First-principles data

compound; space group; theory; result
GaAgTi2; Fm-3m; r²SCAN; "mass density 6.917 g/cm³; mean nearest-neighbour (NN) spacing 2.772 Å; a-axis lattice constant 6.403 Å; average distance from the Ti site to its 8 nearest neighbors 2.772 Å"
Pd6Mg4SbAs; C2/m; r²SCAN; "mass density 8.020 g/cm³; mean nearest-neighbour (NN) spacing 2.716 Å; a-axis lattice constant 13.45 Å; lattice parameter b 4.510 Å; cell length c 7.812 Å; angle between the a and c axes of the conventional cell 125.4 deg"